Calculated properties

Calculations on Sc2ZrN2 [Immm] with PET-OMat-S (machine-learned potential) yield a bulk elastic modulus of 145 GPa.